Relaxed structures from a DFT study of WF6 adsorbed on hydroxylated monoclinic ZrO2(001), with 7.5 bridging OH per nm²

They can include metastable forms and reference structures, such as a clean host or a free molecule. Learned potentials proposed many of the starting structures, and made any amorphous part.

A slab (F6H16O72WZr32), relaxed in r2SCAN+rVV10 with the first 36 atoms held:
127
Lattice="10.2553 0 0 0 10.4642 0 0 0 33" pbc="T T F"
H 3.344 1.965 5.001
H 8.471 1.965 5.001
H 3.344 7.197 5
H 8.47 7.197 5.002
O 3.894 1.322 5.456
O 9.021 1.323 5.457
O 3.893 6.554 5.456
O 9.021 6.554 5.457
H 0.603 0.282 5.557
H 5.73 0.278 5.562
H 0.602 5.511 5.561
H 5.73 5.51 5.561
O 4.349 3.903 5.783
O 9.478 3.904 5.783
O 4.349 9.136 5.783
O 9.477 9.136 5.783
O 1.222 0.825 6.076
O 6.349 0.824 6.078
O 1.222 6.057 6.077
O 6.349 6.056 6.077
Zr 3.026 5.014 6.702
Zr 8.153 5.014 6.702
Zr 3.026 10.246 6.702
Zr 8.154 10.246 6.702
Zr 5.121 2.435 6.93
Zr 10.249 2.435 6.93
Zr 5.122 7.667 6.93
Zr 10.249 7.667 6.93
O 1.74 3.493 7.247
O 6.868 3.492 7.246
O 1.74 8.725 7.247
O 6.868 8.724 7.247
O 3.649 1.244 8.036
O 8.777 1.244 8.037
O 3.649 6.476 8.036
O 8.777 6.476 8.037
O 4.067 3.926 8.342
O 9.2 3.926 8.337
O 4.069 9.154 8.334
O 9.196 9.155 8.335
O 0.862 1.638 8.839
O 5.989 1.641 8.843
O 0.863 6.87 8.847
O 5.984 6.874 8.849
Zr 2.491 2.807 9.242
Zr 7.625 2.803 9.239
Zr 2.5 8.03 9.242
Zr 7.625 8.029 9.236
Zr 4.76 0.221 9.666
Zr 9.882 0.224 9.669
Zr 4.756 5.457 9.685
Zr 9.894 5.452 9.68
O 1.319 4.293 10.003
O 6.442 4.294 9.98
O 1.306 9.503 9.992
O 6.441 9.513 9.986
O 3.187 1.337 10.615
O 8.315 1.335 10.624
O 8.319 6.57 10.631
O 3.173 6.57 10.665
O 3.657 3.888 10.929
O 8.792 3.879 10.914
O 3.659 9.103 10.912
O 8.784 9.108 10.919
O 0.411 0.928 11.538
O 5.524 0.918 11.555
O 0.402 6.161 11.586
O 5.521 6.153 11.575
Zr 2.101 10.233 11.849
Zr 2.1 5.005 11.909
Zr 7.224 4.991 11.871
Zr 7.205 10.211 11.873
Zr 4.363 2.433 12.296
Zr 9.48 2.412 12.301
Zr 4.33 7.642 12.342
Zr 9.45 7.649 12.31
O 6.031 3.537 12.646
O 0.913 3.53 12.658
O 0.856 8.805 12.706
O 5.977 8.78 12.685
O 2.784 1.299 13.192
O 7.891 1.286 13.206
O 7.885 6.521 13.225
O 2.731 6.532 13.34
O 3.262 3.999 13.532
O 8.355 3.977 13.494
O 3.196 9.217 13.472
O 8.318 9.2 13.493
O 10.219 1.719 14.259
O 5.09 1.771 14.287
O 5.059 6.979 14.327
O 10.178 7.02 14.334
Zr 1.728 2.752 14.569
Zr 6.871 2.765 14.583
Zr 6.84 8.012 14.64
Zr 1.628 8.101 14.587
Zr 3.84 0.219 14.804
Zr 8.919 0.215 14.844
Zr 3.85 5.436 14.934
Zr 8.908 5.455 14.868
O 0.44 4.316 15.291
O 5.642 4.385 15.327
O 5.686 9.705 15.381
O 0.522 9.753 15.383
H 1.165 10.413 15.729
O 2.469 1.265 15.753
O 7.615 1.335 15.784
O 7.584 6.563 15.788
O 2.285 6.494 15.923
O 3.018 9.063 15.919
H 6.286 10.263 15.91
H 6.171 4.859 15.994
O 2.859 3.864 16.073
O 8.028 3.913 16.086
O 8.12 9.12 16.066
H 0.791 4.598 16.156
H 8.529 3.282 16.61
H 8.621 8.527 16.633
H 3.291 3.319 16.737
H 2.857 9.107 16.867
F 4.263 5.963 17.043
F 1.125 7.837 17.462
F 0.82 5.358 17.656
W 2.4 6.42 17.826
F 3.494 7.849 18.286
F 2.998 4.908 18.711
F 1.69 6.774 19.508

A slab (F6H16O72WZr32), relaxed in r2SCAN+rVV10 with the first 36 atoms held:
127
Lattice="10.2553 0 0 0 10.4642 0 0 0 33" pbc="T T F"
H 3.344 1.965 5.001
H 8.471 1.965 5.001
H 3.344 7.197 5
H 8.47 7.197 5.002
O 3.894 1.322 5.456
O 9.021 1.323 5.457
O 3.893 6.554 5.456
O 9.021 6.554 5.457
H 0.603 0.282 5.557
H 5.73 0.278 5.562
H 0.602 5.511 5.561
H 5.73 5.51 5.561
O 4.349 3.903 5.783
O 9.478 3.904 5.783
O 4.349 9.136 5.783
O 9.477 9.136 5.783
O 1.222 0.825 6.076
O 6.349 0.824 6.078
O 1.222 6.057 6.077
O 6.349 6.056 6.077
Zr 3.026 5.014 6.702
Zr 8.153 5.014 6.702
Zr 3.026 10.246 6.702
Zr 8.154 10.246 6.702
Zr 5.121 2.435 6.93
Zr 10.249 2.435 6.93
Zr 5.122 7.667 6.93
Zr 10.249 7.667 6.93
O 1.74 3.493 7.247
O 6.868 3.492 7.246
O 1.74 8.725 7.247
O 6.868 8.724 7.247
O 3.649 1.244 8.036
O 8.777 1.244 8.037
O 3.649 6.476 8.036
O 8.777 6.476 8.037
O 4.072 3.928 8.339
O 9.196 3.924 8.34
O 4.069 9.154 8.333
O 9.198 9.156 8.331
O 0.862 1.641 8.839
O 5.986 1.645 8.849
O 0.861 6.872 8.846
O 5.983 6.877 8.856
Zr 2.497 2.804 9.237
Zr 7.62 2.808 9.245
Zr 2.499 8.028 9.239
Zr 7.628 8.032 9.236
Zr 4.758 0.216 9.664
Zr 9.883 0.226 9.668
Zr 4.766 5.453 9.692
Zr 9.887 5.452 9.676
O 1.321 4.296 9.986
O 6.449 4.3 9.994
O 1.311 9.51 9.984
O 6.443 9.513 9.984
O 3.192 1.332 10.611
O 8.312 1.339 10.626
O 8.312 6.57 10.637
O 3.178 6.57 10.664
O 3.662 3.878 10.915
O 8.793 3.89 10.928
O 3.658 9.101 10.913
O 8.788 9.105 10.906
O 0.405 0.927 11.541
O 5.526 0.906 11.556
O 5.51 6.139 11.607
O 0.402 6.155 11.566
Zr 2.095 10.232 11.847
Zr 2.092 5.004 11.877
Zr 7.241 5.005 11.906
Zr 7.216 10.213 11.864
Zr 4.385 2.424 12.284
Zr 9.475 2.424 12.308
Zr 4.32 7.648 12.344
Zr 9.451 7.639 12.305
O 0.931 3.52 12.642
O 6.058 3.518 12.646
O 0.874 8.776 12.682
O 5.976 8.773 12.682
O 2.809 1.293 13.184
O 7.879 1.303 13.208
O 7.898 6.541 13.247
O 2.712 6.523 13.339
O 3.272 4.001 13.486
O 8.373 4.009 13.54
O 3.193 9.223 13.476
O 8.32 9.215 13.464
O 10.213 1.729 14.228
O 5.08 1.787 14.309
O 10.201 6.995 14.302
O 5.007 7.012 14.361
Zr 1.748 2.709 14.535
Zr 6.869 2.79 14.606
Zr 6.828 8.011 14.619
Zr 1.611 8.117 14.595
Zr 3.856 0.2 14.818
Zr 8.919 0.222 14.815
Zr 3.822 5.396 14.853
Zr 8.947 5.474 14.984
O 0.575 9.845 15.219
O 0.457 4.195 15.291
O 5.655 4.506 15.284
O 5.712 9.725 15.392
H 1.216 0.04 15.597
O 2.43 1.21 15.74
H 6.279 5.179 15.663
O 7.597 1.311 15.781
O 7.427 6.491 15.76
H 6.331 10.342 15.835
O 3.064 8.992 15.919
O 3.025 3.802 15.971
O 2.285 6.423 16.015
O 8.191 9.056 16.004
O 8.018 3.882 16.11
H 0.711 4.314 16.22
H 8.701 8.491 16.593
H 8.467 3.264 16.691
H 3.046 3.585 16.907
F 9.979 6.036 16.903
H 2.947 8.949 16.877
F 0.75 8.068 16.978
W 1.556 6.461 17.727
F 1.22 4.588 17.89
F 3.164 5.702 18.329
F 2.56 7.906 18.413
F 0.529 6.671 19.251

A slab (F6H16O72WZr32), relaxed in r2SCAN+rVV10 with the first 36 atoms held:
127
Lattice="10.2553 0 0 0 10.4642 0 0 0 33" pbc="T T F"
H 3.344 1.965 5.001
H 8.471 1.965 5.001
H 3.344 7.197 5
H 8.47 7.197 5.002
O 3.894 1.322 5.456
O 9.021 1.323 5.457
O 3.893 6.554 5.456
O 9.021 6.554 5.457
H 0.603 0.282 5.557
H 5.73 0.278 5.562
H 0.602 5.511 5.561
H 5.73 5.51 5.561
O 4.349 3.903 5.783
O 9.478 3.904 5.783
O 4.349 9.136 5.783
O 9.477 9.136 5.783
O 1.222 0.825 6.076
O 6.349 0.824 6.078
O 1.222 6.057 6.077
O 6.349 6.056 6.077
Zr 3.026 5.014 6.702
Zr 8.153 5.014 6.702
Zr 3.026 10.246 6.702
Zr 8.154 10.246 6.702
Zr 5.121 2.435 6.93
Zr 10.249 2.435 6.93
Zr 5.122 7.667 6.93
Zr 10.249 7.667 6.93
O 1.74 3.493 7.247
O 6.868 3.492 7.246
O 1.74 8.725 7.247
O 6.868 8.724 7.247
O 3.649 1.244 8.036
O 8.777 1.244 8.037
O 3.649 6.476 8.036
O 8.777 6.476 8.037
O 4.07 3.926 8.337
O 4.07 9.153 8.338
O 9.195 9.155 8.34
O 9.19 3.922 8.352
O 0.868 1.63 8.828
O 5.994 1.636 8.838
O 0.864 6.862 8.838
O 5.992 6.866 8.84
Zr 2.496 2.798 9.231
Zr 2.496 8.03 9.239
Zr 7.62 8.038 9.243
Zr 7.619 2.801 9.25
Zr 4.769 0.217 9.673
Zr 9.887 0.23 9.672
Zr 4.76 5.458 9.675
Zr 9.883 5.459 9.678
O 1.299 4.267 9.996
O 6.435 4.276 10.011
O 1.309 9.511 9.991
O 6.44 9.509 10.003
O 3.195 1.337 10.621
O 8.314 1.343 10.638
O 3.197 6.572 10.625
O 8.312 6.573 10.63
O 3.654 3.878 10.911
O 3.661 9.119 10.921
O 8.788 9.122 10.928
O 8.775 3.888 10.971
O 5.548 0.941 11.548
O 0.413 0.953 11.537
O 0.414 6.176 11.544
O 5.546 6.174 11.562
Zr 2.076 4.976 11.868
Zr 7.221 4.996 11.894
Zr 2.085 10.223 11.873
Zr 7.244 10.247 11.903
Zr 4.332 2.404 12.28
Zr 9.461 2.396 12.35
Zr 4.356 7.664 12.307
Zr 9.475 7.657 12.301
O 0.837 3.595 12.711
O 5.994 3.563 12.701
O 0.866 8.799 12.681
O 6.015 8.815 12.709
O 2.778 1.289 13.21
O 2.762 6.521 13.206
O 7.909 6.518 13.224
O 7.91 1.258 13.266
O 3.21 3.964 13.487
O 3.215 9.206 13.496
O 8.386 9.187 13.525
O 8.315 3.965 13.631
O 0.052 1.674 14.231
O 5.091 1.726 14.267
O 5.047 7.046 14.302
O 10.212 6.965 14.302
Zr 1.746 2.773 14.608
Zr 6.666 2.895 14.649
Zr 1.758 7.983 14.592
Zr 6.835 8.033 14.594
Zr 3.765 5.472 14.838
Zr 9.111 0.15 14.888
Zr 3.793 0.203 14.876
Zr 8.969 5.467 14.869
O 5.658 4.646 15.283
O 0.498 4.383 15.406
O 0.622 9.606 15.352
H 6.291 5.382 15.518
O 5.602 9.639 15.469
O 7.95 1.627 15.709
O 2.527 1.352 15.786
O 7.505 6.475 15.756
O 2.484 6.578 15.803
O 8.062 9.103 15.989
O 2.987 3.913 16.07
H 1.024 4.747 16.136
O 2.955 9.12 16.093
H 1.089 10.017 16.099
H 6.117 10.065 16.172
O 7.975 3.962 16.347
H 3.485 3.302 16.622
H 3.487 8.49 16.584
F 6.083 2.469 16.788
H 7.421 4.536 16.894
H 8.081 9.066 16.95
F 9.454 0.547 17.034
W 8.055 2.082 17.555
F 9.737 2.864 17.57
F 7 0.527 17.82
F 7.289 3.337 18.685
F 8.681 1.433 19.181

A slab (F6H16O72WZr32), relaxed in r2SCAN+rVV10 with the first 36 atoms held:
127
Lattice="10.2553 0 0 0 10.4642 0 0 0 33" pbc="T T F"
H 3.344 1.965 5.001
H 8.471 1.965 5.001
H 3.344 7.197 5
H 8.47 7.197 5.002
O 3.894 1.322 5.456
O 9.021 1.323 5.457
O 3.893 6.554 5.456
O 9.021 6.554 5.457
H 0.603 0.282 5.557
H 5.73 0.278 5.562
H 0.602 5.511 5.561
H 5.73 5.51 5.561
O 4.349 3.903 5.783
O 9.478 3.904 5.783
O 4.349 9.136 5.783
O 9.477 9.136 5.783
O 1.222 0.825 6.076
O 6.349 0.824 6.078
O 1.222 6.057 6.077
O 6.349 6.056 6.077
Zr 3.026 5.014 6.702
Zr 8.153 5.014 6.702
Zr 3.026 10.246 6.702
Zr 8.154 10.246 6.702
Zr 5.121 2.435 6.93
Zr 10.249 2.435 6.93
Zr 5.122 7.667 6.93
Zr 10.249 7.667 6.93
O 1.74 3.493 7.247
O 6.868 3.492 7.246
O 1.74 8.725 7.247
O 6.868 8.724 7.247
O 3.649 1.244 8.036
O 8.777 1.244 8.037
O 3.649 6.476 8.036
O 8.777 6.476 8.037
O 4.068 3.922 8.336
O 9.197 3.925 8.337
O 4.069 9.156 8.339
O 9.196 9.155 8.352
O 0.863 1.635 8.845
O 5.987 1.644 8.84
O 0.862 6.87 8.838
O 5.989 6.875 8.846
Zr 2.496 2.802 9.241
Zr 7.626 2.799 9.236
Zr 2.491 8.038 9.238
Zr 7.621 8.033 9.248
Zr 4.765 0.224 9.669
Zr 9.893 0.224 9.685
Zr 4.759 5.452 9.672
Zr 9.883 5.461 9.673
O 1.306 4.281 9.992
O 6.44 4.28 9.988
O 1.314 9.513 10.006
O 6.462 9.536 9.977
O 3.195 1.338 10.63
O 8.321 1.342 10.626
O 3.185 6.576 10.626
O 8.316 6.577 10.636
O 3.654 3.883 10.917
O 8.784 3.888 10.919
O 3.662 9.116 10.922
O 8.793 9.124 10.973
O 0.415 0.934 11.569
O 5.54 0.918 11.554
O 5.519 6.143 11.557
O 0.407 6.173 11.554
Zr 2.088 4.989 11.877
Zr 7.216 4.989 11.875
Zr 2.11 10.233 11.897
Zr 7.216 10.219 11.889
Zr 4.349 2.413 12.305
Zr 9.47 2.429 12.295
Zr 4.32 7.642 12.285
Zr 9.494 7.649 12.334
O 6.047 8.71 12.605
O 0.87 3.558 12.682
O 6.011 3.553 12.683
O 0.893 8.795 12.697
O 2.779 1.307 13.233
O 7.905 1.282 13.208
O 2.761 6.527 13.22
O 7.896 6.507 13.238
O 3.205 3.984 13.496
O 8.344 3.981 13.516
O 3.254 9.223 13.533
O 8.34 9.185 13.638
O 5.084 1.752 14.256
O 10.171 1.775 14.298
O 5.08 6.936 14.276
O 10.246 6.972 14.288
Zr 6.772 7.959 14.542
Zr 1.703 2.78 14.615
Zr 6.843 2.775 14.597
Zr 1.744 8.016 14.617
Zr 3.802 0.278 14.935
Zr 8.974 0.259 14.861
Zr 3.78 5.416 14.876
Zr 8.952 5.47 14.874
O 5.709 9.622 15.268
O 5.625 4.413 15.399
O 0.513 4.461 15.402
O 0.501 9.628 15.424
O 2.259 1.223 15.732
H 6.255 10.313 15.691
O 7.561 1.267 15.755
O 2.446 6.533 15.774
O 7.774 6.774 15.827
H 1.126 10.282 15.821
H 1.146 5.054 15.853
O 2.978 3.809 16.029
O 8.069 3.921 16.034
F 2.986 9.108 16.02
H 6.199 4.822 16.063
O 8.17 9.305 16.525
H 8.397 8.381 16.736
F 4.722 0.988 16.822
H 3.29 3.38 16.843
H 8.096 3.572 16.929
H 7.62 9.701 17.25
F 6.491 2.709 18.007
O 6.569 0.087 18.341
F 4.032 2.686 18.447
W 5.399 1.314 18.654
F 4.045 0.22 19.267
F 5.828 1.781 20.373
